Calculated properties

According to r2SCAN+D3(BJ), an isolated sheet of Bi₂InSbTe₆ (remark: doubtful) has a valence band maximum below the vacuum level of 5.30 eV.

According to rVV10, a sheet of In3AlGa2Se6 (+2.4% biaxial strain in its plane) (remark: doubtful) has a valence band maximum below the vacuum level of 6.04 eV.

At the GGA-PBEsol level, a sheet of In2GaAlSe6 (+6% biaxial strain in its plane) shows a valence band maximum below the vacuum level of 5.84 eV.

At the SCAN level, an isolated sheet of BrGe₂P (+2.4% uniaxial strain along the shortest lattice vector, other dimensions fixed) shows a valence band maximum below the vacuum level of 5.73 eV.

At the revPBE level, an isolated sheet of tungsten telluride (+3% in-plane biaxial strain) shows a valence band maximum below the vacuum level of 4.69 eV.

According to HSE, an isolated sheet of BrI₇Pb₂Sn₂ (remark: doubtful) has a valence band maximum below the vacuum level of 6.69 eV.

At the HSEsol level, an isolated sheet of Bi₄GeSnTe₈ (+2% in-plane uniaxial strain perpendicular to the shortest lattice vector) (remark: doubtful: the k-points may have missed a band edge, or a crossing of bands) shows a valence band maximum below the vacuum level of 5.50 eV.

At the GGA-PBEsol level, an isolated sheet of BiSb₃Se₃Te₃ (+1% in-plane uniaxial strain perpendicular to the shortest lattice vector) (remark: doubtful) shows a valence band maximum below the vacuum level of 5.53 eV.

According to GGA-PBEsol, an isolated sheet of MoO₆W (-1.5% in-plane biaxial strain) (remark: doubtful) has a valence band maximum below the vacuum level of 8.17 eV.

At the GGA-PBEsol level, an isolated sheet of MoS₃SeW (remark: doubtful) shows a valence band maximum below the vacuum level of 5.86 eV.

At the HSE06@PBE level, a sheet of Bi2S3 shows a valence band maximum below the vacuum level of 6.87 eV.

At the HSE03 level, an isolated sheet of CoPS₄ shows a valence band maximum below the vacuum level of 6.40 eV.